DFT results

rhombohedral Cs10LaIr9O30 (space group R-3m) / HSE06 hybrid DFT / theoretical VBM–CBM gap 1.06 eV
rhombohedral Mg8Hg7RhTe16 (space group R3m) / r2SCAN+rVV10 / theoretical VBM–CBM gap 0.19 eV